Simulation summary

formula & case & theory & remark & result \\
\hline
amorphous indium gallium zinc oxide with an atomic ratio of In:Ga:Zn = 1:1:4 & O atom (neighbours Ga at 1.85 Å (which has 4 O), Ga at 1.85 Å (3 O), Zn at 1.98 Å (5 O); 3.0 Å from the defect) at an O vacancy (charge +1; the missing O was bonded to 1 Ga and 2 Zn; nearest metals Ga at 1.8 Å, Zn at 2.0 Å, Zn at 2.3 Å, Zn at 3.1 Å and Zn at 3.1 Å) & r2SCAN & not checked against measurements; a learned potential made the glass; this form is never the stable one in HSE06 & isotropic ¹⁷O hyperfine coupling -46.6 MHz; principal ¹⁷O hyperfine value (smallest in size) -37.4 MHz; principal ¹⁷O hyperfine value (middle in size) -37.6 MHz; principal ¹⁷O hyperfine value (largest in size) -64.9 MHz \\
B-covered Co(0001) surface (atomic B adlayer) & 0.85 nm² surface supercell & RPBE//rev-vdW-DF2 & not checked against measurements; the surface itself rearranges; lies above a mixture of thinner and denser layers in rev-vdW-DF2 & mean formation energy per adsorbate (16.5 per nm², against BH3(g) and H2(g)) -0.80 eV; mean formation energy per adsorbate (18.8 per nm², against BH3(g) and H2(g)) -0.81 eV \\